{"compound": "SnSi2CGe2", "space_group": "Imm2", "system": "(100) surface, 5.8 Å film", "method": "PBE", "surface energy γ [J m-2]": 1.02}
{"compound": "CuGaS2 (copper gallium sulfide)", "space_group": "P3m1, no. 156", "system": "neutral vacancy on the Cu sublattice (V_Cu), under -4.5% of biaxial strain in the (0001) plane, 36-atom cell, from the pure elements", "method": "PET-OMat-S (machine-learned potential)", "defect formation enthalpy ΔHf [eV]": -0.16}
{"compound": "rock-salt scandium monosulfide", "method": "PBEsol", "N(E) within ~0.2 eV of EF [states/eV per atom]": 0.507, "average electron speed at the Fermi level [10⁵ m/s]": 7.512}
{"compound": "ordered Zr0.25Ti0.75Ga0.25Al0.75", "space_group": "Pm, no. 6", "method": "AM05", "remark": "doubtful: it includes the strain energy of another functional's geometry", "enthalpy of mixing ΔH_mix from the Pmmm end members Ti4GaAl3 and Zr4GaAl3 [meV atom⁻¹]": 19.66}
{"compound": "As2 Cl2 Nb1 V1", "space_group": "P2/m, no. 10", "system": "Ta-on-Nb substitution (Ta_Nb), 1 in 4", "method": "PBEsol", "remark": "doubtful: the cell may not be fully relaxed", "substitution energy E_sub [eV]": 0.30}
{"compound": "IrO2", "space_group": "P42/mnm", "system": "(100) surface, 9.1 Å film", "method": "BLYP", "N(E) within ~0.2 eV of EF [states/eV per atom]": 0.802}
{"compound": "α-copper indium diselenide", "system": "Hg-on-In substitution (Hg_In), 1 in 8", "method": "optB86b-vdW", "remark": "doubtful: it includes the strain energy of another functional's geometry", "substitution energy E_sub [eV]": 1.00}
{"compound": "Hg2 Te3 Zn1", "space_group": "C2, no. 5", "system": "neutral O interstitial (O_i), 24-atom cell, from the pure elements", "method": "PBE+D4", "remark": "doubtful: it includes the strain energy of another functional's geometry", "defect formation enthalpy ΔHf [eV]": -1.16}
{"compound": "ordered Zr0.5Ti0.5O2 (001) surface", "space_group": "P21212, no. 18", "system": "11.4 Å film", "method": "optB88-vdW", "electron affinity (EA) [eV]": 2.36}
{"compound": "Pd1 Pt1 S2 Se2", "space_group": "P-1, no. 2", "method": "MACE-MPA-0 (machine-learned potential)", "remark": "doubtful: it relaxed to a cell whose proportions differ from the given one's by over 8%", "polycrystalline transverse sound velocity [km s⁻¹]": 1.648, "Debye temperature from elastic constants [K]": 186.8}
{"compound": "ordered NiPdGe0.5Si1.5", "space_group": "Pm, no. 6", "method": "PBEsol", "mean separation ⟨d⟩ between nickel and its 10 closest neighbors [Å]": 2.577, "mean separation ⟨d⟩ between palladium and its 10 closest neighbors [Å]": 2.592}
{"compound": "TiMo3CN", "space_group": "Imm2", "system": "(010) surface, 4.2 Å film", "method": "PBEsol", "average nearest-neighbor distance ⟨dNN⟩ [Å]": 2.083, "separation of the film's two opposite outermost atomic planes [Å]": 2.836, "shortest interatomic distance [Å]": 2.053}
{"compound": "ordered GaTe0.5Se0.5", "space_group": "R3m, no. 160", "system": "2D form, 1 layer", "method": "PET-MAD-S 1.6+D3(BJ) (machine-learned potential)", "cleaving energy [J m-2]": 0.29}
{"compound": "Pd1 Pt1 Si1", "space_group": "C2/m, no. 12", "system": "In-on-Pd substitution (In_Pd), 1 in 8", "method": "LAK", "N(E) within ~0.4 eV of EF [states/eV per atom]": 0.441}
{"compound": "Cu2 Sc1 Zr1", "space_group": "P4/mmm, no. 123", "system": "neutral Sc on the Cu site (Sc_Cu), 32-atom cell, from the pure elements", "method": "PBEsol", "defect formation enthalpy ΔHf [eV]": 1.36}
{"compound": "hexagonal-diamond germanium (11-20) surface", "space_group": "P63/mmc, no. 194", "system": "12.0 Å film, hydrogen-capped", "method": "WC", "ionisation energy [eV]": 4.27}